## NiSi2 [Fm-3m], Li(Ni), chemical potentials bounded by the elemental phases or spontaneous vacancy formation, competing compounds not considered
r2SCAN meta-GGA results
remark: not checked against measurements
defect formation energy of dissolved Li, Ni-rich chemical potentials, bulk Li reference: 2.07 eV
defect formation energy of dissolved Li, Si-rich chemical potentials, bulk Li reference: 1.73 eV

## amorphous phase of In-Ga-Zn-O with 2:1:3 cation stoichiometry, O atom (bonded to 1 In and 2 Zn; 3.87 Å from the defect) at an O vacancy holding one H (charge +1; as H on metal; the missing O was bonded to 3 In; nearest metals In at 2.1 Å, In at 2.2 Å, In at 2.6 Å, Ga at 2.7 Å and Ga at 3.2 Å)
LAK on r2SCAN geometries results
remark: such values missed their lab check; a learned potential made the glass
C_Q(¹⁷O): 3.51 MHz

## Si(100)-(2×1), with one H on each dimer atom, etch step (*Si)2(*SiH)Si• + HBr(g) → (*Si)2(*SiH)SiBr + H(g) (the dangling bond taking Br from HBr), 1.18 nm² cell
transition-state theory on RPBE//r2SCAN+rVV10 results
remark: r2SCAN+rVV10 missed its lab check on barriers; semilocal DFT tends to lower or remove radicals' barriers
common logarithm of the rate in s⁻¹ per empty site for crossing the barrier from the gas at 1 Torr and 25 °C: -4.8
common logarithm of the rate in s⁻¹ per empty site for crossing the barrier from the gas at 1 Torr and 250 °C: -1.0
common logarithm of the rate in s⁻¹ per empty site for crossing the barrier from the gas at 1 Torr and 600 °C: 1.3
log base 10 of the per-second reaction rate constant of the adsorbed species at 25 °C: 3.3

## isolated Rh atom dissolved in compacted a-SiO2, lowest-energy site per supercell, averaged over supercells
DD-PBE0 on r2SCAN geometries results
remark: not checked against measurements; the glass is a bond-switching model
charge-state transition level (3+/2+) referenced to the VBM: 0.96 eV
charge-state transition level (2+/+) referenced to the VBM: 3.27 eV
charge-state transition level (+/0) referenced to the VBM: 6.56 eV
charge-state transition level (0/-) referenced to the VBM: 7.51 eV

## an O vacancy with added 2 H near the interface of amorphous SiO2 on amorphous InGaZnO4 (model 2), 1.2 Å into the amorphous InGaZnO4 from interface 1
HSE06 hybrid DFT results
remark: one site in one model; the defect moves or rebonds away from this site; an unsure charge correction; a lower structure may be missing; the passivant doesn't stay bonded at the defect; not checked against measurements
Eb (positive = bound) vs. 2 isolated interstitial H atoms 5.0 Å into a-InGaZnO4, EF at the VBM of a-InGaZnO4: -0.28 eV
binding energy (positive if bound) relative to 2 separate atoms of interstitial H 5.0 Å into the amorphous InGaZnO4, Fermi level at mid-gap of amorphous InGaZnO4: -0.28 eV
binding energy (positive if bound) relative to 2 separate atoms of interstitial H 5.0 Å into the amorphous InGaZnO4, Fermi level at the CBM of amorphous InGaZnO4: -0.28 eV

## InGaZnO4 [P2/m], (Zn(Ga)–Ga(Zn)) defect complex, cation-ordered cell, M = 1 μB at charge +1, M = 0 μB at charge 0, metastable structure in charge state 0
DD-r2SCAN results
remark: such values missed their lab check
vertical photoluminescence energy for electron capture at charge +1: 1.94 eV
vertical photoionisation energy for electron release from charge state 0: 4.02 eV
vertical optical emission energy, defect to valence band, charge 0 before capture: 0.06 eV
E_opt (vertical), hole photoionization to the valence band from charge +1: 2.14 eV

## (10-10) surface of AlN with one NH2 group on each outermost aluminum atom and one hydrogen atom on each outermost nitrogen atom, reaction N-H* + N-Ti(NH2)3* → (N)2Ti(NH2)2* + NH3 (condensation; following N-H* + TiCl4 → N-TiCl3* + HCl and then N-TiCl3* + NH3 → N-TiCl2(NH2)* + HCl and then N-TiCl2(NH2)* + NH3 → N-TiCl(NH2)2* + HCl and then N-TiCl(NH2)2* + NH3 → N-Ti(NH2)3* + HCl; the grafted Ti is bonded to one NH and one NH2 of the surface), 0.93 nm² supercell
rev-vdW-DF2//r2SCAN+rVV10 results
remark: not checked against measurements
energy of the separated products relative to the initial state: 0.66 eV
E_rxn to the separated products, at the best site found: -0.17 eV
reaction energy to the bound products, pre-desorption: -0.09 eV
energy required to desorb the gaseous product: 0.75 eV

## amorphous In-Ga-Zn oxide (In:Ga:Zn = 2:1:1), O atom (bonded to 2 In and 1 Ga; 3.70 Å from the defect) at interstitial H (charge -1; as H on metal; nearest metals In at 1.8 Å, In at 1.9 Å, Zn at 2.7 Å, Zn at 3.0 Å and In at 3.2 Å)
r2SCAN meta-GGA results
remark: not checked against measurements; a learned potential made the glass; usually not the lowest form at this charge; without the cell's charged background, about 0.2 eV higher per unit of positive charge; with the core hole its sign may differ
initial-state chemical shift of the O 1s binding energy from its mean in the defect-free film: -0.22 eV
O 1s BE shift (initial state only, same atom, defective minus pristine): -0.30 eV

## gas-phase formation of WOClF3 and BCl2F from WOF4 and BCl3 via ligand exchange
PBE0-D3(BJ)//ωB97X-D3(BJ) results
remark: not checked against measurements
H(TS) − ΣH(isolated starting reactants) at 298 K for step 2 of 2 on the singlet path: 20.5 kJ mol⁻¹

## SiH3N(CH3)2 adsorbed on Si-terminated PtSi(011) (axes b < a < c) precovered with 3.8 CH2CHCH2 per nm², surface cell area 1.58 nm²
r2SCAN+rVV10//rev-vdW-DF2 results
remark: the same calculation in rev-vdW-DF2 missed its lab check on clean surfaces; it binds differently on the clean surface
ΔE_ads relative to the clean surface (positive = weaker adsorption): 1.17 eV

## sinoite (Si2N2O), diffusion of interstitial Ni, path: the lowest for long-range travel along one line, charge +1
r2SCAN meta-GGA results
remark: a rival form or path lies close; not checked against measurements
migration volume (positive if pressure raises the barrier): 4.5 Å3

## α-quartz GeO2, V(Ge), net magnetization 0 μB (q = 0), 1 μB (q = -1), metastable geometry for q = 0
HISS results
remark: it has rearranged away from the named sites; one charge is never the lowest (negative U); this method missed its lab check
charge-state transition level (0/-) referenced to the VBM: 3.94 eV
charge-state transition level (0/-) under the CBM: 2.97 eV

## a single Fe adatom on bare InP(110)
r2SCAN+rVV10 results
remark: this method missed its lab check on metal adatoms; the adatom is metastable, as it's lower once it enters or rearranges the surface; it lies within the top layers, so is no ordinary adatom; functionals disagree on its spin
Ead, free-atom reference (negative for exothermic adsorption): -2.749 eV

## the reaction CHCHCHCHCHCHO* + O* → CHCHCCHCHCHO* + OH* on Rh(100)
harmonic transition-state theory on RPBE//rev-vdW-DF2 results
log10(kf/s⁻¹) at 200 °C, per site at unit coverages: -2.2
log10(kf/s⁻¹) at 300 °C, per site at unit coverages: 0.4
log10(kf/s⁻¹) at 400 °C, per site at unit coverages: 2.3
log10(k_rev/s⁻¹) at 300 °C, per site at unit coverages: -0.2

## a-In-Ga-O (cation ratio In:Ga = 3:1), In atom (bonded to 6 O; to 5 O without the defect; 3.92 Å from the defect) at an O vacancy holding two H (charge +2; as one H on metal and a hydroxyl; the missing O was bonded to 4 In; nearest metals In at 2.2 Å, In at 2.2 Å, In at 2.2 Å, In at 2.7 Å and In at 3.8 Å)
r2SCAN meta-GGA results
remark: such values missed their lab check, which had only other elements; a learned potential made the glass; the sign means little, as η is near 1
¹¹⁵In C_Q: 299 MHz
EFG asymmetry parameter η: 1

## V_O+S near the SiO2/Si0.5Ge0.5(001) interface, with the Si0.5Ge0.5 strained to Si, located in Si0.5Ge0.5, interface 1 at a distance of 0.3 Å
r2SCAN meta-GGA results
remark: one site in one model; not checked against measurements
passivation reaction energy (negative if exothermic) exchanging atoms with orthorhombic S8 (Fermi level at mid-gap of Si0.5Ge0.5): -1.98 eV
passivation reaction energy (negative if exothermic) from H2S, releasing H2 (Fermi level at mid-gap of Si0.5Ge0.5): -1.69 eV